Formula & Symmetry & System & Theory & Result \\
\hline
2H-SiC & P6₃mc & neutral Si vacancy (V(Si)), supercell of 48 atoms & DFT-PBEsol & net magnetic moment of the simulation cell (spin only) 2 μ_B; highest spin moment of any atom 0.255 μ_B \\
InS & - & isolated sheet & DFT-HSE06 & calculated E_gap 2.6 eV \\
PtCu4 & Immm & neutral Pt-on-Cu antisite (next to 8 Cu and 4 Pt), 35-atom cell & DFT-PBEsol & DOS near EF (about ±0.4 eV) 0.405 states/eV per atom \\
HfGeN₂O (010) surface & Cc & 9.3 Å thin film & DFT-PBE & electron affinity 2.9 eV \\